r2SCAN+rVV10 gives a top Ti atom (originally bonded to 4 O and 2 F) carrying 3 NMe2 (the surface has 3 F fewer) on fluorinated anatase TiO2(101), with 10.3 F per nm² (1.16 nm² slab cell) (remark: a state may be metastable) a Ti Bader charge of 2.17 e, a total ligand charge from Bader analysis of -1.08 e, a displacement of the Ti atom away from the surface of 1.70 Å, a bond length from the Ti atom to its nearest bonded surface atom of 1.99 Å and a number of bonds still linking the Ti atom to the surface of 3.

r2SCAN+rVV10 gives Ti at an interstitial site in ordered Mg0.75Cd0.25Te (P-43m, no. 215) (ordered phase of the alloy) a net atomic charge of Ti from Bader analysis, defect charge state +3 of 1.39 e, a net atomic charge of Ti from Bader analysis, defect charge state +2 of 1.19 e, a net atomic charge of Ti from Bader analysis, defect charge state +1 of 0.87 e and a net atomic charge of Ti from Bader analysis, defect charge state 0 of 1.05 e.